Cu2GaBTe4 (space group I-4), +1% uniaxial strain along [100], other dimensions held by DFT (PBEsol) → lowest optical phonon at the zone centre (negative if imaginary) 59.47 cm⁻¹